Computed values

formula  space group  functional  remark  mixing energy relative to Ga3BNP3 and In3BNP3 in the Cm structure [meV/atom]
In2GaBNP3  P1  HSE  doubtful: it includes the strain energy of another functional's geometry  -4.790